A vacancy–P defect pair (Vac_C–P_C) in 4H-silicon carbide (on a hexagonal C lattice site and a quasi-cubic C lattice site, respectively, total spin moment 0 μB in the +1 charge state and 1 μB in the 0 charge state) was studied in DD-r2SCAN (remark: one charge is never the lowest (negative U); such barriers missed their lab check, and real ones can be far lower), where its electron capture barrier from Marcus theory (initial charge state +1) equals 0.11 eV, its E_b,p (classical, CC diagram, q = 0 before capture) equals 1.62 eV and its Marcus barrier for valence-band hole capture by the 0 charge state equals 1.19 eV.
A Sb–Bi defect pair (Sb_Si–Bi_Si) in diamond cubic silicon (total magnetic moment 0 μB for q = +2 and 1 μB for q = +1) was studied in DD-r2SCAN (remark: the pair isn't bound at some charges; such barriers missed their lab check, and real ones can be far lower), where its electron capture barrier from Marcus theory (initial charge state +2) equals 1.11 eV and its E_b,p (classical, CC diagram, q = +1 before capture) equals 1.31 eV.
Within DFT-r2SCAN, Al-site Mo (Mo_Al) in corundum (alumina) (total magnetic moment 1 μB for q = +2 and 2 μB for q = +1) (remark: such barriers missed their lab check, and real ones can be far lower) is found to have a Marcus barrier for valence-band hole capture by the +1 charge state of 0.06 eV.
O-site N (N_O) in baddeleyite (zirconia) (O site, CN = 3 (Zr), d_avg = 2.09 Å, M = 0 μB (q = +5), 1 μB (q = +4)) was studied in DD-r2SCAN (remark: it has rearranged away from the named sites; such barriers missed their lab check, and real ones can be far lower), where its electron capture barrier from Marcus theory (initial charge state +5) equals 2.19 eV.